Computed values

ZrMoPt4Si6 (Pm), +1.5% uniaxial strain along [001], other dimensions held
functional: PBEsol
mean distance to the nearest neighbour: 2.462 Å
shortest distance from Si to its first shell of neighbours: 2.404 Å
longest distance from Si to its first shell of neighbours: 2.901 Å

ordered Hf0.5Zr0.5O2 (No. 115), +1% uniaxial strain along [001]
functional: GW (G₀W₀@LDA)
calculated smallest direct gap: 6.152 eV